Simulation summary

At the LAK level, a (100) film of Mg₅ZnO₆ (t ≈ 13 Å, outermost Mg atoms replaced with Sn) shows an ionization energy of 5.14 eV. At the r²SCAN+D3(BJ) level, a sheet of MgCd₂Cl₆ (space group P3̄1m) (layer number N = 1) shows an ionization energy of 8.35 eV.